Crystal, System, Method, Remark, Transition level below conduction band (+1/-1) [eV], Transition level above valence band (+1/-1) [eV]
N on O's site in amorphous InGaZnO4 (cooled at 3 K/ps), "at an O site originally bonded to Ga at 1.84 Å, In at 2.06 Å, In at 2.12 Å", DD-PBE0, "a learned potential made the glass; not checked against measurements, and a related check on crystals missed; one site in one model", 1.43, 2.16